Computed values

| Formula | Symmetry | Case | Functional | Long-lived local moment along one axis from paramagnetic DMFT on the frontier bands [μ_B] |
|---|---|---|---|---|
| silver ruthenium oxide AgRuO4 | I4_1/a | bands: r2scan, kelvin: 600 | r2SCAN+DMFT on the frontier bands at 600 K, paramagnetic | 1 |